r2SCAN+rVV10 gives tetragonal KMgP [P4/nmm, tetragonal] a magnetic moment per atom of 0.0 Bohr magnetons per atom.
PBE predicts that CaAuAs [P63/mmc] has a magnetic moment per atom of 0.0 Bohr magnetons per atom.
r²SCAN gives Fe2P-type CoNiP a ΔE$_f$ of -0.5 eV/atom.
VASP (PBE) gives 1-micron-thick AlP with 1E15/cm³ doping a reverse bias at breakdown of 57.2 V and a threshold energy for electron-initiated impact ionization of 3.20 eV.
HSE06 gives (2/3 ML H + 1/3 ML I)/Si(111) under an applied strain of −3% an electron affinity χ of 4.32 eV.
PBE gives the (111) surface of Li2BaGe [Pmmn] a surface energy σ of 0.5 J/m^2.
PBE gives orthorhombic BaPb [Cmcm, orthorhombic] a volume per atom of 42 Å3/atom.
PET-MAD gives the orthorhombic La$_3$Cu$_4$Pb$_4$(011) surface [Immm, orthorhombic] a MLIP transition-state energy for H$_2$ dissociation on MLIP-relaxed structures of 0.36 eV, an adsorption energy of intact H$_2$ from a machine-learned potential, with geometries optimized by the same potential of -0.17 eV and a MLIP energy of adjacent coadsorbed H$_2$ fragments (MLIP-relaxed structures) of 0.04 eV.
PET-MAD, on a structure that it relaxed and DFT didn't gives the (001) surface of Pd7InPo2 [P4mm] a C adsorption energy from a machine-learned potential (structure relaxed with the same potential) of 3.81 eV, an adsorption energy E$_{ads}$ of CO (structure optimized and energy computed with a machine-learning interatomic potential) of -0.99 eV and an adsorption energy difference E$_{ads}$(C) − E$_{ads}$(CO) from MLIP relaxations of 4.80 eV.
HSE06 predicts that trigonal CsDy(SO$_4$)$_2$ [P$\bar{3}$m1, trigonal] (remark: 4f levels left out) has a theoretical bandgap of 7.3 eV.
r²SCAN predicts that BaLaCu4 [P6/mmm] has a magnetic moment per atom of 0.0 Bohr magnetons per atom.
HSE06 predicts that CsInS2 [C2/c] has a theoretical E$_g$ (direct) of 3.53 eV.
DD-r2SCANH predicts that monoclinic K$_2$SiS$_3$ [C2/m, monoclinic] has a theoretical bandgap of 5.0 eV.
r²SCAN predicts that trigonal K$_5$Na(IO$_3$)$_6$ [P3, trigonal] has a magnetic moment per atom of 0.0 Bohr magnetons per atom.
r2SCAN+rVV10 gives tetragonal Pb$_4$O$_3$IF [P4$_2$/mnm, tetragonal] a crystal density of 8.75 g/cm^3, a decomposition energy (negative if stable) of 36 meV per atom and an atomisation energy per atom of 4.01 eV/atom.
PBE predicts that H3CO–Si–Si–F dimers has a destabilization energy from strain and crowding of 0.24 eV per dimer and an IE of 4.96 eV.